DFT results

Calculations on CMoW (space group R3m) with DFT-PBEsol yield a ΔE_f of -0.09 eV/atom.
With AM05, we obtain for SnSiO4 (space group F-43m) a ΔE_f of -1.73 eV/atom.
With DFT-PBE, we obtain for S4TaW (space group P-3m1) (remark: doubtful: it includes the strain energy of another functional's geometry) a ΔE_f of -0.97 eV/atom.
Calculations on CoNi2PtSi4 (space group P2_1/m) with revPBE (remark: doubtful: it includes the strain energy of another functional's geometry) yield a ΔE_f of -0.52 eV/atom.
Calculations on ordered Nb0.5Ta1.5CrC3 (space group P3) with SevenNet-0 (machine-learned potential) yield a ΔE_f of 0.03 eV/atom.
With DFT-PBE, we obtain for Al2CrN3 (space group Pmmn) (remark: not the ground state; doubtful: it includes the strain energy of another functional's geometry) a ΔE_f of -0.99 eV/atom.
With DFT-PBEsol, we obtain for Co2NiTe4 (space group Fd-3m) a ΔE_f of -0.25 eV/atom.
Calculations on zinc-blende NNb (space group F-43m) with PET-OMAD-S (machine-learned potential) yield a ΔE_f of -0.86 eV/atom. When NNb (phase not stated) is measured, the formation enthalpy is -56.2 kcal/mol (298 K).
Calculations on CdS2Sn (space group R-3m) with DFT-PBE (remark: doubtful: it includes the strain energy of another functional's geometry) yield a ΔE_f of -0.44 eV/atom.
With DFT-PBEsol, we obtain for HNaO (space group Pbcm) a ΔE_f of -1.36 eV/atom. In experiments on HNaO (rhombic, Cmcm), the formation enthalpy is -425 kJ/mol (298 K).
With PBE+U, we obtain for LaV5O12 (space group R-3m) a ΔE_f of -2.44 eV/atom.
With r2SCAN+D3(BJ), we obtain for Bi2Sb4SeTe8 (space group Cm) a ΔE_f of -0.19 eV/atom.
Calculations on Pb2SSe2Sn (space group Immm) with r2SCAN+rVV10 yield a ΔE_f of -0.62 eV/atom.
With DFT-PBE, we obtain for Ag8RbY (space group C2/m) a ΔE_f of 0.02 eV/atom.
Calculations on InSbSeTe2 (space group P21/m) with DFT (LDA) yield a ΔE_f of -0.27 eV/atom.
Calculations on HPZn2 (space group P-6m2) with r2SCAN+D3(BJ) yield a ΔE_f of 0.09 eV/atom.
Calculations on Zr2SeTe3 (space group P3m1) with DFT-r2SCAN (remark: doubtful: it includes the strain energy of another functional's geometry) yield a ΔE_f of -1.04 eV/atom.
With DFT-PBEsol, we obtain for InKSn (space group F-43m) a ΔE_f of -0.08 eV/atom.
With DFT-PBEsol, we obtain for MgO3Zn2 (space group P3m1) a ΔE_f of -1.90 eV/atom.
Calculations on GeIn2MgO6 (space group P4/mmm) with DFT-PBEsol yield a ΔE_f of -1.36 eV/atom.
With MACE-MPA-0 (machine-learned potential), we obtain for COSn6 (space group P312) (remark: doubtful: it relaxed to a cell whose proportions differ from the given one's by over 8%) a ΔE_f of 0.22 eV/atom.
With rVV10, we obtain for ordered W0.25Mo0.75S2 (space group P-6m2) a ΔE_f of -0.95 eV/atom.
With PBE+U, we obtain for BaO9Sr2V3 (space group C222_1) a ΔE_f of -2.90 eV/atom.
Calculations on AlGa2Sb3 (space group Cc) with AM05 (remark: doubtful: it includes the strain energy of another functional's geometry) yield a ΔE_f of -0.13 eV/atom.
Calculations on half-Heusler AuScSn (space group F-43m) with DFT-r2SCAN yield a ΔE_f of -0.86 eV/atom.
With MACE-MPA-0 (machine-learned potential), we obtain for ordered KCl0.75Br0.25 (space group Pmmm) a ΔE_f of -1.94 eV/atom.
With DFT-PBEsol, we obtain for SmYO2F2 (space group R3m) a ΔE_f of -3.73 eV/atom.
With DFT (LDA), we obtain for Bi2Mg2Sr (space group P-3m1) a ΔE_f of -0.67 eV/atom.
With PET-OMat-S (machine-learned potential), we obtain for Ca2CuGaSe4 (space group I-42m) a ΔE_f of -1.04 eV/atom.
With DFT (LDA), we obtain for MgO2Sn (space group P4mm) (remark: doubtful: it includes the strain energy of another functional's geometry) a ΔE_f of -1.99 eV/atom.
With DFT-PBE, we obtain for GaAlNP (space group P3m1) a ΔE_f of -0.38 eV/atom.
Calculations on Cr2FeTe4 (space group Fd-3m) with MACE-MPA-0 (machine-learned potential) yield a ΔE_f of -0.10 eV/atom.